DFT results

Crystal; Symmetry; System; experiment; Functional; Remark; Result
Ta₂Nb; I4/mmm; -; -; HSE06; -; "D(E) averaged from about 0.2 eV below to about 0.2 eV above EF 1.169 states/eV per atom; average vF 5.651 10⁵ m/s"
LaAg₂Zn₂ (100); I4/mmm; 6.4 Å film; -; HSE06; -; work function 3.35 eV
ScGeTe₄; Cmc2₁; -; -; LDA; -; D(E) averaged from about 0.4 eV below to about 0.4 eV above EF 0.438 states/eV per atom
Th2S3-type Ti₂O₃; -; Hf-for-Ti substitution (site 2 of 2), 1 in 16; undoped Ti2O3 (corundum): band gap 0.1 eV (approximate, low-temperature semiconducting phase); GW (G0W0@r2SCAN); doubtful; "calculated maximum bandgap in the neighbourhood of the Fermi energy 0.505 eV; calculated energy of the lowest unoccupied state relative to the highest occupied state 0.505 eV"
NiCu₂Al (100); I4̄m2; 5.4 Å film; -; MS-PBEl; -; work function 4.46 eV
Sn₃BiTe₄ (101̄0); R3̄m; 4.0 Å film; -; r2SCAN; -; "average distance from each atom to its closest neighbor 2.948 Å; separation of the film's two opposite outermost atomic planes 4.184 Å; minimum interatomic distance 2.805 Å"
HfTa₂WC₄; Cm; -; -; HSE06; -; heat of formation -0.61 eV per atom
Ag₂GeS₂Se (100); Cmc2₁; 5.9 Å film; -; PBEsol; -; surface energy per unit area 0.21 J/m^2
Cu9Al2In; Immm; -; -; PET-OMat-S (machine-learned potential); -; heat of formation -0.10 eV per atom
ScIr₂NiB; P4/mmm; neutral vacancy on the Sc sublattice, 30-atom cell; -; PBEsol; doubtful: the average over energy may be far from the value at the Fermi level itself, and can even change the other way; D(E) averaged from about 0.4 eV below to about 0.4 eV above EF 0.551 states/eV per atom
CaYPt₄Sn₂; P6̄m2; -; -; PBEsol; -; heat of formation -0.89 eV per atom
Co₃NiSi₈; P4/mmm; Al-for-Co substitution (site 1 of 2), 1 in 12; -; PBEsol; -; substitutional energy 3.14 eV
CuCd₂GaTe₃S; Cm; -; -; HSE06; -; conduction-band effective mass 0.12 mₑ
CsHg₂GaSe₄ (010); I222; 12.4 Å film; -; PBEsol; -; surface energy per unit area 0.12 J/m^2
ScCuSnS₃ (110); Cmc2₁; 3.6 Å film; -; HSE06; -; "average distance from each atom to its closest neighbor 2.355 Å; separation of the film's two opposite outermost atomic planes 4.133 Å; minimum interatomic distance 2.229 Å"
TiW₃N₄ (100); Imm2; 7.1 Å film; -; PBEsol; -; work function 4.54 eV